Computed values

At the ωB97X-D3(BJ) level, gaseous Zr(MeCp)2Me(OMe)⁺ (doublet, cation of: methoxo(methyl)bis(methylcyclopentadienyl)zirconium) shows a zero-point energy of 8.209 eV. According to ωB97X-D3(BJ), gaseous SiCl3(NMe2)⁻ (doublet, anion of: trichloro(dimethylamino)silane) has a zero-point energy of 2.366 eV. According to ωB97X-D3(BJ), gaseous Ti(NMe2)(OH)3 (name: (dimethylamido)trihydroxotitanium) has a zero-point energy of 3.287 eV. At the ωB97X-D3(BJ) level, gaseous AlMe(NH2)2⁺ (doublet, cation of: diamido(methyl)aluminium) shows a zero-point energy of 2.351 eV. According to ωB97X-D3(BJ), gaseous ZrH4⁺ (doublet, rearranged, cation of: zirconium tetrahydride) has a zero-point energy of 0.762 eV, a lowest harmonic wavenumber of 388 cm-1 and a highest harmonic wavenumber of 3341 cm-1. At the ωB97X-D3(BJ) level, gaseous BH(OH2) (name: aquahydridoboron) (remark: a structure keeps a stray imaginary mode; the neutral has a lower form) shows a zero-point energy of 0.897 eV and a highest harmonic wavenumber of 3911 cm-1. According to ωB97X-D3(BJ), gaseous AlCl2(NH2) (name: amidodichloroaluminium) has a zero-point energy of 0.798 eV, a lowest harmonic wavenumber of 150 cm-1 and a highest harmonic wavenumber of 3710 cm-1. According to ωB97X-D3(BJ), gaseous HfCl3(SMe) (name: trichloro(methanethiolato)hafnium) has a zero-point energy of 1.170 eV. At the ωB97X-D3(BJ) level, gaseous SiCl(OEt) (name: chloro(ethoxo)silicon) shows a zero-point energy of 1.994 eV. At the ωB97X-D3(BJ) level, gaseous V(O)Me3⁻ (doublet, anion of: trimethyloxovanadium) shows a zero-point energy of 2.875 eV. At the ωB97X-D3(BJ) level, gaseous TiCl3(NH3)⁺ (singlet, cation of: amminetrichlorotitanium) shows a zero-point energy of 1.197 eV, a lowest harmonic wavenumber of 104 cm-1 and a highest harmonic wavenumber of 3534 cm-1. According to ωB97X-D3(BJ), gaseous SiCl2(OH)⁻ (singlet, anion of: dichloro(hydroxo)silicon) has a zero-point energy of 0.449 eV, a lowest harmonic wavenumber of 159 cm-1 and a highest harmonic wavenumber of 3862 cm-1. At the ωB97X-D3(BJ) level, gaseous Mo(EtCp)(CO)2(NO) (name: dicarbonyl(ethylcyclopentadienyl)(nitrosyl)molybdenum) shows a zero-point energy of 4.566 eV. At the ωB97X-D3(BJ) level, gaseous SeH(CF3)⁺ (doublet, cation of: hydrido(trifluoromethyl)selenium) shows a zero-point energy of 0.594 eV, a lowest harmonic wavenumber of 145 cm-1 and a highest harmonic wavenumber of 2430 cm-1. According to ωB97X-D3(BJ), gaseous GeH2(NH3)⁻ (doublet, in loosely held pieces, anion of: amminedihydridogermanium) has a zero-point energy of 1.269 eV, a lowest harmonic wavenumber of 53 cm-1 and a highest harmonic wavenumber of 3595 cm-1. At the ωB97X-D3(BJ) level, gaseous Co(EtCp)2⁺ (singlet, cation of: bis(ethylcyclopentadienyl)cobalt) shows a zero-point energy of 7.824 eV. According to ωB97X-D3(BJ), gaseous HfOBr2⁻ (doublet, anion of: dibromooxohafnium) has a zero-point energy of 0.099 eV. At the ωB97X-D3(BJ) level, gaseous TaOCl⁻ (doublet, anion of: chlorooxotantalum) shows a zero-point energy of 0.086 eV. According to ωB97X-D3(BJ), gaseous Ga(NEtMe)3 (name: tris(ethylmethylamido)gallium) has a zero-point energy of 9.077 eV. According to ωB97X-D3(BJ), gaseous SiHMe(OEt)2⁺ (doublet, cation of: diethoxy(methyl)silane (DEMS)) has a zero-point energy of 5.085 eV. At the ωB97X-D3(BJ) level, gaseous ReF2 (name: rhenium difluoride) shows a zero-point energy of 0.093 eV. At the ωB97X-D3(BJ) level, gaseous (SiMe2OMe)2O⁻ (doublet, in loosely held pieces, anion of: 1,3-dimethoxytetramethyldisiloxane) (remark: the ion is at best metastable) shows a zero-point energy of 6.289 eV. At the ωB97X-D3(BJ) level, gaseous HfCpBr (name: bromo(cyclopentadienyl)hafnium) (remark: a ground state's spin is unsure) shows a zero-point energy of 2.303 eV. According to ωB97X-D3(BJ), gaseous HfCl2(NEt2) (name: dichloro(diethylamido)hafnium) has a zero-point energy of 3.850 eV.